## film of Ca2Si(001) on Nd2O2Te(101)
r²SCAN+rVV10 results
work per unit area to separate the interface into two free surfaces: 0.90 J/m2
minimum interfacial distance: 2.28 Å
interface dipole potential: 1.64 eV